Calculated properties

formula & symmetry & case & functional & nearest I–Cu separation [Å] & nearest I–Al separation [Å] & d(I–V_Al) with the vacancy at the nearest ideal Al site [Å] \\
\hline
CuAl$_{2}$ (copper dialuminide) & #140 & I bound to the Cu vacancy, I coordination: 3 Cu + 10 Al, one Al atom shifted from Al site to Cu site & DFT-r2SCAN & 2.62 & 2.79 & 0.23 \\